At the r2SCAN level, Bi$_{3}$ScO$_{6}$ (#14) shows a calculated band gap of 2.70 eV.

At the r2SCAN level, Ba$_{2}$Pd$_{4}$GaGe$_{3}$ (#115) shows a states at the Fermi level per eV per atom of its element (Ba 5d) of 0.64, a states at the Fermi level per eV per atom of its element (Pd 4d) of 0.33, a states at the Fermi level per eV per atom of its element (Ga 4s) of 0.056, a states at the Fermi level per eV per atom of its element (Ga 4p) of 0.86, a states at the Fermi level per eV per atom of its element (Ge 4s) of 0.052 and a states at the Fermi level per eV per atom of its element (Ge 4p) of 0.82.

According to r2SCAN+U, NaYMnWO6 (P21) has an electron effective mass of 11.00 electron masses.

According to r2SCAN+rVV10, BaSm$_{2}$S$_{4}$ (#62) has an electron mass (along b) of 0.35 m_e, an electron mass (along c) of 0.62 m_e and an electron mass (along a) of 1.0 m_e.

According to r2SCAN, Dion–Jacobson RbLaNb$_{2}$O$_{7}$ (#123) has an electron effective mass of 0.58 electron masses.

According to r2SCAN, LaAsO$_{4}$ (#141) has a bulk over shear modulus of 3.17, a longitudinal sound speed of 5.70 km/s, a transverse sound speed of 2.69 km/s, a mean sound speed of 3.02 km/s, a Debye temperature of 365 K and a minimum lattice thermal conductivity of 1.0 W/(m K).

At the r2SCAN level, Cs2PtHg (P-3m1) shows a permittivity at 633 nm (ε1) of 2.5 and a permittivity at 633 nm (ε2) of 3.2.

According to r2SCAN+U, K$_{2}$Na$_{2}$NbW$_{3}$O$_{12}$ (#25) has an electrons per atom (filled shells, O 2p) of 4.9 and a band centre from the Fermi level (filled shells, O 2p) of -5.23 eV.

At the r2SCAN+U level, K$_{2}$CrOF$_{5}$ (#63) shows a mean Bader charge (K) of 0.91 e, a mean Bader charge (Cr) of 2.33 e, a mean Bader charge (O) of -0.62 e and a mean Bader charge (F) of -0.71 e.

According to r2SCAN, MgCu$_{3}$ (#194) has a reflectance (450 nm) of 65 %, a reflectance (550 nm) of 76 %, a reflectance (633 nm) of 85 % and a reflectance (650 nm) of 87 %.

At the r2SCAN level, Rb$_{2}$YNp$_{3}$O$_{12}$ (#12) shows a spin polarisation at Fermi level of 100 %.

At the r2SCAN level, Cr3Co5 (Cmmm) shows a mean Bader charge (Cr) of 0.53 e and a mean Bader charge (Co) of -0.32 e.